First-principles data

C2H5NO2 (P1, triclinic), at 4 gigapascals by PBEsol+D3(BJ) (remark: doubtful: it includes the strain energy of another functional's geometry) => enthalpy with the P31 phase taken as zero -2.02 meV per atom